DFT results

Calculations on a Cd atom occupying a Sn lattice site in rutile tin dioxide (charge 0, spin 1, about D2h symmetry, nucleus: Sn with 6 O at 2.06 Å, 7.07 Å from the atom with the most spin, mean of 2 alike) with HSE06 yield a spin-up minus spin-down electron count in the atom's Voronoi cell of 0.000 electrons, a net s-electron spin within the atom's projector augmented-wave sphere of -0.001 electrons and an integrated d spin density inside the atomic PAW sphere of 0.003 electrons.
With PBEsol, we obtain for migration of the complex of substitutional Ti and a vacancy on Al sites along the Σ3 (112) symmetric tilt grain boundary about [1-10] in CsCl-structured IrAl (remark: not checked against measurements) a migration activation energy E_a,m parallel to [1-10] of 2.82 eV, a migration activation energy E_a,m parallel to [11-1] of 3.74 eV, an excess migration barrier over bulk for the easiest direction of -0.77 eV and a migration barrier in the easiest direction minus the bulk's, plus the segregation energy of -0.75 eV.
Calculations on a Sc atom occupying a Ti lattice site in TiAl3 (titanium trialuminide) in I4/mmm with optB86b-vdW on r2SCAN geometries (remark: not checked against measurements) yield a defect formation energy of dissolved Sc, chemical potentials fixed by bulk Sc and bulk Ti of 0.23 eV.
With r2SCAN, we obtain for an O atom (bonded to 4 In; 3.20 Å from the defect) at interstitial H (charge -1; as a hydroxyl; nearest metals In at 2.5 Å, In at 2.6 Å, In at 2.8 Å, In at 2.8 Å and In at 3.0 Å) in amorphous form of In2O3 (remark: not checked against measurements; a learned potential made the glass; it may ionize in a larger cell; metals trap two of the electrons, and in HSE06 such forms are almost never as stable as charge +1; includes a lasting rearrangement of the glass; without the cell's charged background, about 0.2 eV higher per unit of positive charge; with the core hole its sign may differ) an O 1s binding energy shift without final-state effects, relative to the O average in the defect-free film of 0.24 eV and an initial-state contribution to the O 1s binding energy shift, referenced to the same atom with no defect present of 0.06 eV.
With HSE06 on r2SCAN geometries, we obtain for a Zn atom (bonded to 5 O at 2.00 to 2.24 Å) in amorphous In-Zn oxide (In:Zn = 1:5) (defect-free, quenched sample 4) (remark: such values missed their lab check; a learned potential made the glass) a C_Q (e²qQ/h) of ⁶⁷Zn of 10.1 MHz.
Calculations on a Zn atom (bonded to 4 O; 2.78 Å from the defect) at an O vacancy holding two H (charge +2; as one H on metal and a hydroxyl; the missing O was bonded to 3 In and 1 Zn; nearest metals In at 2.1 Å, In at 2.1 Å, Zn at 2.5 Å, In at 2.6 Å and Zn at 3.2 Å) in amorphous In-Ga-Zn oxide (In:Ga:Zn = 2:1:3) with r2SCAN (remark: not checked against measurements; a learned potential made the glass; without the cell's charged background, about 0.2 eV higher per unit of positive charge; with the core hole its sign may differ) yield a Zn 1s binding energy shift without final-state effects, relative to the Zn average in the defect-free film of 0.36 eV and an initial-state contribution to the Zn 1s binding energy shift, referenced to the same atom with no defect present of 0.10 eV.
Calculations on an O atom (bonded to 1 Ga and 2 Zn; 3.71 Å from the defect) at interstitial H (charge -1; as a hydroxyl; nearest metals Ga at 2.4 Å, Zn at 2.7 Å, Ga at 2.8 Å, Ga at 3.0 Å and Ga at 3.0 Å) in amorphous ternary oxide containing gallium and zinc in a mole ratio of 2 to 1 with LAK on r2SCAN geometries (remark: such values missed their lab check; a learned potential made the glass; metals trap two of the electrons) yield a NQCC C_Q for ¹⁷O of 3.60 MHz.
With optB88-vdW//rev-vdW-DF2, we obtain for atomic I adsorbed on Ni-terminated δ-Ni2Si(100) (axes b < a < c) precovered with 5.7 I per nm² (1.05 nm² cell) (remark: the same calculation in rev-vdW-DF2 missed its lab check on clean surfaces) an adsorption energy E_ads (negative = bound) of -2.13 eV and a change in adsorption energy relative to the clean surface (positive = weaker binding) of 0.94 eV.
With HSE06, we obtain for Os on Zr's site in monoclinic ZrO2 in P21/c (charge +3, spin 1/2, about C1 symmetry, nucleus: Os with 7 O at 1.82 to 2.20 Å, part of the defect and with the most spin) (remark: transition-metal guests' couplings missed their lab check; much of the isotropic part may be the PAW potential's error; the PAW potential made test molecules' isotropic parts too large; the orbital term is left out, and may be large; the isotropic part lacks core polarization; in a test radical the isotropic part was over 25% off the all-electron value) a principal ¹⁸⁹Os hyperfine coupling constant (smallest in magnitude) of -134 MHz, an intermediate-magnitude principal value of the ¹⁸⁹Os hyperfine tensor of -344 MHz and a ¹⁸⁹Os HFC tensor eigenvalue with the largest absolute value of -402 MHz.
Calculations on the band of the wag of NH2 bonded to Hf and Si (mixed with the Si-N stretch of NH bonded to Hf and Si; the higher in wavenumber of 2 such; 2 modes per cell) at the reacting site after the step N-H* + N-HfCl3* → (N)2HfCl2* + HCl (earlier: HfCl4 binds at N-H and loses Cl as HCl) on β-Si3N4(0001) with NH2 and NH coverages of 6.0 and 6.0 nm⁻² (in-plane cell area of 1.5 nm²) with PBEsol (remark: not checked against measurements; another conformer than in r2SCAN+rVV10; the product may have lower forms; rough, from few k-points) yield an infrared band strength per cell, summed over the two in-plane axes of 1000 km/mol.
Calculations on a free-standing (111) slab of monoclinic (P21/c) HfO2 with 6 cation layers (bare, doped with 2 N for O and 1 O vacancy per 49 Å² cell, dopants in the outermost cation layer) with r2SCAN on r2SCAN+rVV10 geometries (remark: not checked against measurements) yield an energy to dissolve nitrogen, consuming NH3 and producing H2O of 2.723 eV per N and a change in vacuum-level discontinuity on dopant incorporation (surface near the dopants minus remote surface) of -0.72 eV.
Calculations on the band of the antisymmetric deformation of CH3 bonded to N (mixed with the antisymmetric deformation of CH3 bonded to C; scissor of CH2 bonded to C and N; 6 modes per cell) at the reacting site after the step O-H* + Hf(NEtMe)4 → O-Hf(NEtMe)3* + HNEtMe on (OH + H)/Ge(100)-(2×1) with one pair on every dimer and all pairs oriented alike along the row (in-plane cell area of 1.3 nm²) with r2SCAN+rVV10 (remark: not checked against measurements; the product may have lower forms) yield a per-cell infrared absorption intensity for light polarized normal to the surface of 7.5 km/mol.
With PBEsol ΔSCF on r2SCAN+rVV10 geometries, we obtain for an N atom (bonded to 2 C, and to In of the surface) of intact adsorbed pyridine on clean InP(110) (θ = 0.68 nm⁻²) (remark: its lab check passed, but had no case like this; less sure, as electrons probably drifted into a level that the hole pulls down) a N 1s BE (vs. E_vac of the adsorbate-free surface, one-point calibration to experiment) of 404.68 eV.
Calculations on acac-covered Rh(100) (1.82 nm² cell, acac: acetylacetonate) with rev-vdW-DF2 yield an electron work function at a surface coverage of 3.9 nm⁻² of 3.90 eV, a Bader net charge per adsorbed species (mean) at 3.9/nm² of -0.58 e, an electron work function at a surface coverage of 4.4 nm⁻² of 4.55 eV, a Bader net charge per adsorbed species (mean) at 4.4/nm² of -0.53 e, an electron work function at a surface coverage of 5.0 nm⁻² of 4.65 eV and a Bader net charge per adsorbed species (mean) at 5.0/nm² of -0.49 e.
With RPBE//rev-vdW-DF2, we obtain for (CH3)2NNH2 adsorbed on the (110) face of molybdenum already covered with 2.3 cyclopentadienyl ligands per square nanometer (in-plane cell area 1.75 nm²) (remark: the same calculation in rev-vdW-DF2 missed its lab check on clean surfaces; the clean surface's cell may differ in width) a change in adsorption energy relative to the clean surface (positive = weaker binding) of 1.05 eV.
With PW6B95-D3(BJ)//ωB97X-D3(BJ), we obtain for the gas-phase protolysis Ni(CH2CHCH2)Cp + HN(CH3)2 → Ni(N(CH3)2)Cp + CH3CHCH2 (remark: the same calculation in ωB97M-V missed its lab check on transition metals' reaction enthalpies) an enthalpy change of the reaction at 298 K of 34.3 kJ/mol.